We ran mBJ on rhombohedral NbSeSH in R3m (1 + 1 superlattice) and found that its electron effective mass m* is 0.78 mₑ.
We ran r²SCAN+rVV10 on Ta2NiRh in Pmm2 (1 + 1 superlattice) and found that its density of electronic states g(E) within roughly 0.4 eV on either side of the Fermi level is 0.874 states/eV per atom.
We ran PET-OMat-S (machine-learned potential) on WRh2Ni in I4/mmm and found that its Voigt–Reuss–Hill shear modulus is 124.6 GPa, its Young's modulus E in the Hill approximation is 323.9 GPa, its C11 is 370.8 GPa, its C12 is 201.2 GPa, its C13 is 220.5 GPa and its C33 is 409.4 GPa.
We ran DFT-HSE06 on CdHgP4 in F222 and found that its calculated E_gap is 0.66 eV.